DFT results

BLYP gives the (100) face of Au1 Br7 Cs2 [#139] (8.0 Å film) an ionization potential of 5.87 eV.